Within GGA-PBEsol, PbTiGe2O7 (No. 5) is found to have a volume per atom of 12.9 A^3/atom.
Within DD-r²SCANH, CdI3 (C2) (+2.4% biaxial strain in the (100) plane, other dimensions held) is found to have a theoretical E_g (direct) of 3.658 eV and a median photon energy hν for optical transitions of 7.437 eV.
Rb2SnPbAsBi (No. 6) was studied in GGA-PBEsol, where its volume per atom equals 37.2 A^3/atom.
Within RPA@r²SCAN, Sr2HgSn (No. 123) (67% unlike-species pairs, P4/mmm ordering) is found to have an energy per atom referenced to the Fm-3m atomic arrangement of 70.17 meV/atom.
A 2D sheet of BiSbS3 was studied in GGA-PBEsol, where its electron effective mass m* equals 0.16 m0.
Within r²SCAN, Y3O4Br (No. 123) is found to have a volume per atom of 17.2 A^3/atom.
Within r²SCAN, Ga5N2PSb2 (No. 160) is found to have a volume per atom of 19.6 A^3/atom.
Within MACE-MPA-0 (machine-learned potential), Cs2FeBrF6 (I4/mmm) (+1.2% uniaxial strain along [110]) is found to have a volume per atom of 20.9 A^3/atom.
MnFePtNi (No. 47) was studied in PET-OMat-S (machine-learned potential), where its formation energy from the elements equals -0.17 eV per atom.
Within rev-vdW-DF2, ZrTaS2Te2 (No. 156) is found to have a volume per atom of 24.2 A^3/atom.
Ba2Ca4TiO8 (I4/mmm) was studied in GGA-PBEsol, where its strong-absorption onset (α = 10 μm⁻¹) equals 3.502 eV, its reflectance at 589 nm equals 14.13 %, its refractive index n (λ = 589 nm) equals 2.204, its k (589 nm) equals 0.000, its refractive index n (λ = 193 nm) equals 2.224 and its k (193 nm) equals 0.912.
Within HSE, In2Al5As6Sb (No. 160) (uniaxial strain ε = +0.75% along [1-100]) is found to have a theoretical E_g (direct) of 0.343 eV.
Within GGA-PBEsol, ordered Mg2Zr0.5Ti0.5FeRh4 (No. 139) is found to have a volume per atom of 14.4 A^3/atom.
ordered In1.75Al0.25NP (No. 156) was studied in r²SCAN, where its formation energy from the elements equals -0.14 eV per atom.
Within vdW-DF3-opt2, Rb3VTe4 (No. 217) is found to have a volume per atom of 40.0 A^3/atom.
Within GGA-PBEsol, KGdTe2 (No. 166) (uniaxial strain ∥ [1-100]: +1.5%, transverse dimensions constant) is found to have a ⟨d_NN⟩ of 3.195 Å, a shortest bond length from Te to its first coordination sphere of 3.097 Å and a first-shell Te bond distance (max.) of 3.518 Å.
Within HSE, ordered Mg0.25Zn0.25Hg0.5Te (No. 121) (biaxial ε_∥ = +2%, (001) plane) is found to have a theoretical bandgap of 1.11 eV.
Within PET-OMat-S+D3(BJ) (machine-learned potential), RuBi4Br2 (No. 87) (biaxial ε_∥ = +1%, (110) plane) (remark: doubtful: the cells may differ in a second way, such as a distortion that only some of them made, so their differences needn't come from the stated change) is found to have an E_strained − E_unstrained of 0.428 meV/atom and an average of the two in-plane principal stresses (tension taken as positive) of -0.327 GPa.
Cu2Ni2TeO6 (No. 12) was studied in HSE (remark: doubtful), where its theoretical bandgap equals 0.99 eV.
Within rVV10, Te2AsPCl2 (No. 8) is found to have a lowest optical phonon frequency at Γ (imaginary shown as negative) of 28.38 cm-1.
Pt8Al (No. 139) was studied in v2-sregTM, where its N(E) within ~0.2 eV of E_F equals 0.895 states/eV per atom.
Nb8CuNi3Ag12 (No. 166) was studied in PET-OMat-S (machine-learned potential), where its lowest optical phonon frequency at Γ (imaginary shown as negative) equals -59.97 cm-1.
PtNb2S6 (No. 12) (biaxial ε_∥ = +2.4%, (001) plane) was studied in r²SCAN+D3(BJ), where its cell length a equals 12.12 Å, its b equals 3.350 Å, its lattice constant c equals 9.914 Å, its mass density equals 5.286 g/cm³, its ⟨d_NN⟩ equals 2.402 Å and its shortest bond length from Nb to its first coordination sphere equals 2.494 Å.
VSi4C4Sn (No. 8) was studied in SevenNet-0 (machine-learned potential), where its lowest optical phonon frequency at Γ (imaginary shown as negative) equals 100.8 cm-1.
Ba4Mg3Al (No. 123) was studied in rMS-RPBEl, where its formation energy from the elements equals -0.03 eV per atom.
Within EV93, BiSbOTe2 (Cmc21) is found to have a theoretical bandgap of 0.35 eV.
WMoSi3C5 (R3m) (-3% biaxial strain in the (0001) plane) was studied in GGA-PBEsol, where its N(E) within ~0.2 eV of E_F equals 0.397 states/eV per atom, its E_strained − E_unstrained equals 33.70 meV/atom and its average of the two in-plane principal stresses (tension taken as positive) equals -16.36 GPa.
ordered W0.5Mo0.5SSe (No. 187) was studied in r²SCAN+D3(BJ), where its electron effective mass m* equals 0.59 m0.
ordered YPt2In0.5Ga0.5 (No. 164) was studied in SCAN, where its theoretical bandgap equals 0.00 eV.
Within GGA-PBEsol, Co2PtAl3 (P4/mmm) is found to have a formation energy from the elements of -0.71 eV per atom.
Al8C2S7O (No. 8) (biaxial ε_∥ = +0.75%, (010) plane) was studied in MACE-MPA-0 (machine-learned potential), where its E_strained − E_unstrained equals 0.719 meV/atom and its average of the two in-plane principal stresses (tension taken as positive) equals 0.799 GPa.
Within B1WC, Hg2SeTe (R3m) is found to have a theoretical bandgap of 0.00 eV.